Computed values

r²SCAN+rVV10 on rescaled r²SCAN geometries predicts that diffusion of interstitial Ar in IrSi (iridium monosilicide) in #62 (path involves Si kick-out, forming Ar_Si) (remark: not checked against measurements; the small cell strains the interstitial, raising its energy; the small cell strains the saddle, raising its energy; a lower path may have been missed) has a diffusion barrier in the (001) plane without zero-point correction of 3.02 eV and a migration energy Em within the (001) plane including r2SCAN ZPE of 3.02 eV.
RPBE on rescaled r²SCAN geometries gives diffusion of interstitial B in Ta2AlC in #194 (in its equilibrium configuration B kicks out a host C atom and occupies its site) (remark: not checked against measurements; the lowest interstitial has a host atom off its site, which may take a high barrier to reach; in the undisturbed crystal it would dissolve less, bind to vacancies more strongly and perhaps move faster; reaching this path from the most stable site may cost more) a diffusion barrier in the (001) plane without zero-point correction of 1.29 eV and a migration energy Em within the (001) plane including r2SCAN ZPE of 1.24 eV.
r²SCAN+rVV10 on rescaled r²SCAN geometries gives diffusion of interstitial F in TiB2 (titanium diboride) in #191 (remark: not checked against measurements) a diffusion barrier in the (001) plane without zero-point correction of 1.22 eV and a migration energy Em within the (001) plane including r2SCAN ZPE of 1.19 eV.
r²SCAN+rVV10 on rescaled r²SCAN geometries predicts that diffusion of interstitial Cl in V2AlC (vanadium aluminium carbide) in #194 (remark: not checked against measurements) has a diffusion barrier in the (001) plane without zero-point correction of 1.89 eV and a migration energy Em within the (001) plane including r2SCAN ZPE of 1.87 eV.